Simulation summary

crystal  case  functional  mixing energy relative to isostructural Al4Te2SeS and Ga4Te2SeS sheets [meV atom⁻¹]
AlGa3Te2SeS  sheet  DFT-PBEsol  -24.70